compound & space group & case & functional & remark & result \\
\hline
Ni3Au5 & Cmmm & Cd substituting for Au (site 1 of 3), 1 in 20 & GAM & doubtful: it includes the strain energy of another functional's geometry & ΔE_sub -0.5 eV \\
Co2PtNi3 & Amm2 & (010) surface, 6.4 Å film & r²SCAN & - & electron work function 4.5 eV \\
Zr-Ni-In compound ZrNi4In & F-43m & substitutional Ga impurity at the In site (Ga_{In}), 1 out of 4 & r²SCAN & - & ΔE_sub -0.2 eV \\
Ti6In2N (titanium indium nitride) & P-3m1 & (10-10)-oriented surface, slab thickness = 10.2 Å & DFT-LDA & doubtful: it includes the strain energy of another functional's geometry & surface energy σ 1.9 J/m2 \\
Mg-La-Y compound Mg9La17Y & I4mm & - & HSE & - & density of states N(E) averaged over approximately EF ± 0.4 eV 0.962 states/eV per atom \\
In3Ga3P2Sb3As & P1 & - & HSE & - & computed bandgap 0.5 eV \\
PdAgF4 (palladium silver fluoride) & C2/c & substitutional Cl impurity at the F site (Cl_{F}) (2-fold site), 1 out of 16 & GGA-PBEsol & doubtful: it relaxed to a cell whose proportions differ from the given one's by over 8% & density of states N(E) averaged over approximately EF ± 0.4 eV 0.410 states/eV per atom \\
Co-Pt-Ni-Al compound Co2PtNi2Al5 & P4/mmm & (110)-oriented surface, slab thickness = 6.0 Å & r²SCAN & - & electron work function 4.9 eV \\
Pd2NiTe4 (palladium nickel telluride) & C2/m & substitutional Fe impurity at the Pd site (Fe_{Pd}), 1 out of 8 & GGA-PBEsol & - & ΔE_sub 0.8 eV \\
Ca6MoO8 & I4/mmm & - & HSE & - & maximum site-projected spin moment 1.626 μB \\
Mn4AlSnC2 (manganese aluminum tin carbide) & P-6m2 & (11-20)-oriented surface, slab thickness = 5.9 Å & GGA-PBEsol & not the ground state & density of states N(E) averaged over approximately EF ± 0.2 eV 0.723 states/eV per atom; spin polarization around the Fermi energy -21.65 %; maximum site-projected spin moment 2.312 μB \\
D019 Mg3Y & P63/mmc & neutral H interstitial (H_{i}), simulation box of 24 atoms & r²SCAN & - & maximum host-atom displacement Δr_max 0.107 angstrom \\